Computed values

1. a-In-Zn-O (cation ratio In:Zn = 1:5), O atom (bonded to 4 Zn; 2.78 Å from the defect) at an O vacancy with one H 2.3 Å away (charge -1; as H on metal; the missing O was bonded to 1 In and 4 Zn; the metals nearest to the vacant site are Zn at 1.5 Å, Zn at 1.7 Å, Zn at 2.0 Å, Zn at 2.4 Å and In at 2.4 Å): r²SCAN (remark: not checked against measurements; a learned potential made the glass; it may ionize in a larger cell; metals trap two of the electrons, and in HSE06 such forms are almost never as stable as charge +1; without the cell's charged background, about 0.2 eV higher per unit of positive charge; with the core hole its sign may differ) initial-state O 1s binding-energy shift (relative to its element's mean in the defect-free film) -0.23 eV, initial-state O 1s binding-energy shift (relative to the same atom without the defect) -0.05 eV
2. low-cristobalite SiO2(101) (single-silanol coverage: 4.9 nm⁻²), band of the Mo-N stretch of N bonded to two C and Mo (3 modes per cell) at the reacting site after the step O-H* + Mo(NMe2)4 → O-Mo(NMe2)3* + HNMe2, cell covering 1.6 square nanometres: r2SCAN+rVV10 (remark: not checked against measurements; the product may have lower forms; less sure, as it couples to atoms that were held) infrared intensity (per cell, field normal to the surface) 12 km/mol
3. clean GaAs(110), band of the umbrella of CH3 bonded to Si (3 modes per cell) at the reacting site after the step SiMe3(NMe2) → SiMe3* + NMe2*, cell covering 1.4 square nanometres: GGA-PBEsol (remark: not checked against measurements; the product may have lower forms; rough, from few k-points) infrared intensity (per cell, summed over both in-plane directions) 80 km/mol
4. SiO2 over Si3N4, added Sb atom (bonded to 3 N at 2.06 to 2.18 Å; 6.6 Å into the amorphous Si3N4 from the interface) at a Si dangling bond (backed by three N) with Sb in place of the Si (charge 0; 6.6 Å into the amorphous Si3N4 from the interface) in a stack: HSE06 ΔSCF (remark: atoms' shifts narrowly missed their lab check; one small model of the interface) difference of the Sb 3d binding energy from that of gaseous SbH3 (the solid's counted from the valence band maximum of amorphous Si3N4, and the gas's from the vacuum level) -7.36 eV
5. interstitial H near the interface of Si3N4 on the polar faces of GaN, 2.5 Å into the GaN from interface 2, the N face, (000-1), of GaN against Si3N4, bonded to 1 N at charge +1, bonded to 2 Ga at charge -1: HSE (remark: one site in one model; a metastable level; the H stays a proton, with its electrons on the stack's own atoms; this method missed its lab check) transition level above valence band of GaN (0/-1) 2.80 eV, transition level below conduction band of GaN (0/-1) 0.41 eV, transition level above valence band of amorphous Si3N4 (0/-1) 2.53 eV, transition level below conduction band of amorphous Si3N4 (0/-1) 1.91 eV
6. SiF3* → SiF2* + F* on Si-terminated HfSi(210) (b < c < a): harmonic transition-state theory on RPBE//rev-vdW-DF2 log10 of the forward rate constant in s⁻¹ (200 °C) 10.5, log10 of the forward rate constant in s⁻¹ (300 °C) 10.9, log10 of the forward rate constant in s⁻¹ (400 °C) 11.3, log10 of the backward rate constant in s⁻¹ (300 °C, per site at unit coverages) 9.6
7. Cu(100) (clean surface), surface Cu atom (bonded to 8 Cu, and to Cl of the adsorbate; 0.1 Å above the adsorbate-free surface's top heavy atom; one of 6 alike) beside reacted Si2Cl6 (split into Cl5Si2 (on Cu) and Cl (on Cu)), at a coverage of 0.99/nm²: r2SCAN+rVV10 (remark: other products may be lower) shortest bond length Cu-Cu 2.52 Å, longest bond length Cu-Cu 2.57 Å, bond length Cu-Cl (to the adsorbate) 2.55 Å
8. the aqueous reaction HF + Si(OH)3(CH2F) → CH3F + SiF(OH)3, undissociated molecules at 1 mol/L in pure water, no explicit solvent: PBE0-D3(BJ)/SMD//B3LYP-D4 (remark: checked against only a few measurements; the continuum hydrates HF too weakly) Gibbs energy of reaction at 25 °C -150.4 kJ/mol
9. amorphous In-Ga-Zn oxide (In:Ga:Zn = 1:2:1), Ga atom (bonded to 4 O; to 5 O without the defect; 3.63 Å from the defect) at an O vacancy with one H 3.3 Å away (charge -1; as H on metal; the missing O was bonded to 2 Ga and 1 Zn; the metals nearest to the vacant site are In at 1.5 Å, Ga at 1.8 Å, Zn at 2.1 Å, In at 3.2 Å and Ga at 3.3 Å): r²SCAN (remark: not checked against measurements; a learned potential made the glass; metals trap two of the electrons, and in HSE06 such forms are almost never as stable as charge +1; without the cell's charged background, about 0.2 eV higher per unit of positive charge; with the core hole its sign may differ) initial-state Ga 1s binding-energy shift (relative to its element's mean in the defect-free film) -0.06 eV, initial-state Ga 1s binding-energy shift (relative to the same atom without the defect) -0.09 eV
10. silicon carbide (space group P63mc), silicon on the carbon sublattice at the C core of a basal 30° Shockley partial, 4H polytype, Burgers vector 1/3⟨1-100⟩, line along ⟨11-20⟩, glide plane (0001), core structure: glide set, with its core atoms paired along the line, one defect per 12.3 Å of line: r²SCAN (remark: not checked against measurements) transition level above the bulk valence band (+1/0, at the core) 0.56 eV, transition level above the bulk valence band (0/-1, at the core) 1.56 eV, transition level above the bulk valence band (+1/0, in the bulk) 0.07 eV
11. F-terminated m-HfO2(-111) (18.3 F nm⁻²), O atom (bonded to H and C; donating an H bond to F) of intact adsorbed EtCOOH, at a coverage of 0.76/nm²: HSE06 ΔSCF on r2SCAN+rVV10 geometries (remark: its lab check passed, but had no case like this; the surface is metastable, as it has a lower form; a bond of the surface opens) core-level O 1s binding energy (from the vacuum level of the adsorbate-free surface, calibrated to one measured line) 540.48 eV, core-level O 1s binding-energy shift (relative to the substrate's own line) 2.53 eV
12. an O vacancy in amorphous In-Ga-Zn oxide (In:Ga:Zn = 5:1:6), mean over sites: DD-PBE0 + transition-state theory with r2SCAN prefactors (remark: a learned potential made the glass; not checked against measurements; only 12 of 28 sites gave a value; in r2SCAN it would probably ionise first at most sites; a larger cell would probably lower r2SCAN's barrier at most sites) log10 of the lowest-barrier hop's rate per second (charge 0, the vacancy moves, at 100 °C) -12.0, log10 of the lowest-barrier hop's rate per second (charge 0, the vacancy moves, at 250 °C) -4.6, log10 of the lowest-barrier hop's rate per second (charge 0, the vacancy moves, at 400 °C) -0.5
13. Si0.5Ge0.5(001)-(2×1) with all other surface sites capped by H, band of the rock of GeH3 bonded to Si (mixed with the motion of the slab's own bonds; 4 modes per cell) at the reacting site after the step Ge2H6(g) → GeH3* + GeH3* (at the two atoms of one dimer (bare Si and bare Si)), cell covering 2.5 square nanometres: r2SCAN+rVV10 (remark: the product may have lower forms) share of the named motion in the band 65 %
14. hexagonal germanium dioxide, interstitial K atom (K_i), in the lowest-energy configuration along its migration path: r²SCAN (remark: not checked against measurements) lowest principal value of the elastic dipole (positive if it expands the crystal) (charge +1, Fermi level at the valence band top) 2.5 eV, middle principal value of the elastic dipole (positive if it expands the crystal) (charge +1, Fermi level at the valence band top) 5.8 eV, highest principal value of the elastic dipole (positive if it expands the crystal) (charge +1, Fermi level at the valence band top) 14.7 eV
15. free-standing (001) slab of polar orthorhombic (Pca21) ZrO2 with 6 cation layers, c-polar, 1×2 cell, 2 OH⁻ on the +P face and 2 H⁺ on the −P face, 1 Ta-for-Zr and 1 N-for-O per 53 Å² cell, dopants placed mid-slab: r2SCAN on r2SCAN+rVV10 geometries (remark: not checked against measurements) solution energy (taking up monoclinic TaON and giving off monoclinic ZrO2) 0.451 eV per Ta
16. amorphous In-Ga-Zn oxide (In:Ga:Zn = 10:1:1), O atom (bonded to 4 In; 3.70 Å from the defect) at interstitial H (charge -1; as a hydroxyl; nearest metals In at 2.7 Å, In at 2.8 Å, Zn at 2.9 Å, In at 3.2 Å and In at 3.3 Å): LAK on r2SCAN geometries (remark: such values missed their lab check; a learned potential made the glass; it may ionize in a larger cell; metals trap two of the electrons, and in HSE06 such forms are almost never as stable as charge +1) quadrupole coupling C_Q of ¹⁷O 2.02 MHz